Calculations on dimethylamine (DMA) on clean Co(0001) (intact molecule, surface coverage 1.19 nm^-2) with r2SCAN+rVV10 yield a shortest bond from adsorbate N to surface Co of 2.12 Å and a largest change in C-N bond length on adsorption of 0.022 Å.
With rev-vdW-DF2, we obtain for SiN(CH₃)₂ adsorbed on the Co/Si-terminated CoSi(100) surface a shortest bond from adsorbate N to surface Co of 2.07 Å, a shortest bond from adsorbate Si to surface Co of 2.29 Å, a shortest bond from adsorbate Si to surface Si of 2.58 Å, a C-N bond length within the adsorbate of 1.48 Å and a N-Si bond length within the adsorbate of 1.95 Å.
With r2SCAN+rVV10, we obtain for NH₂ on clean CoSi₂(111) with a Si-Co-Si trilayer termination (intact molecule, surface coverage 0.91 nm^-2) a shortest bond from adsorbate N to surface Co of 2.06 Å, a shortest bond from adsorbate N to surface Si of 1.77 Å and a largest change in N-H bond length on adsorption of -0.012 Å.